First-principles data

formula, space group, method, result
Pb4Hf3TiO12, Cm, DFT (r2SCAN), ρ 9.52 g/cm3; cohesion energy 6.16 eV/atom
Nd₂LuGa₅O₁₂, I4₁/acd, DFT (r2SCAN), ΔE_f -2.75 eV/atom
LaMgZnNbN4, P1, DFT (r2SCAN), calculated bandgap energy 2.30 eV
(NO)(B₂F₇), P1, the Bethe-Salpeter equation for an X-ray absorption spectrum (on r²SCAN's bands), σ_abs at the first O K-edge XAS peak (BSE) 10.11 Mb
ZnGa₄ON₄, P3m1, Boltzmann equation in r²SCAN, "relative coherence contribution to the lattice thermal conductivity at room temperature (BTE, r2SCAN) 0.39 %; κ_ph anisotropy ratio (max/min, 300 K, r2SCAN-BTE) 1.78; smallest principal value of the lattice thermal conductivity tensor at room temperature from the Boltzmann transport equation with r²SCAN 47.01 W/mK; mean fractional phonon linewidth at room temperature from r²SCAN Boltzmann transport calculations 0.48 %; average lattice thermal conductivity at room temperature from the Boltzmann transport equation with r2SCAN 71.49 W/mK; r2SCAN orientationally averaged lattice thermal conductivity κ_lat for 20 nm grains at room temperature 11.7 W/mK"
ScNb₄C₄H, I4/m, DFT (r2SCAN), incompressibility 224 GPa
SnSi, P6₃mc, hybrid DFT (HSE06), magnetization M 0.00 Bohr magnetons per atom
Ca2FeNbO6, R3, a switching path (energies and Berry phases in r²SCAN+U), intrinsic coercive electric field E_c 1.9 MV/cm